TbAgTe2 (space group P-421m)
functional: DFT-PBEsol
remark: not the ground state
volume: 28.4 Å³/atom